First-principles data

TPSS run on cubic CaH₂ [Fm3̄m, no. 225] finished: ΔE (vs. Pnma phase) = 39.58 meV atom⁻¹
PET-OMat-S (machine-learned potential) run on tetragonal TlAgTe [P4/nmm, no. 129] finished: ΔE (vs. Pnma phase) = 0.98 meV atom⁻¹